First-principles data

At the DFT-r2SCAN level, one iodine atom captured by a single vacancy in W in Im-3m, #229 (I coordinated by 14 W) shows a shortest iodine-tungsten distance of 2.79 Å and an off-center displacement of I from the vacancy at the nearest ideal W site of 0.00 Å.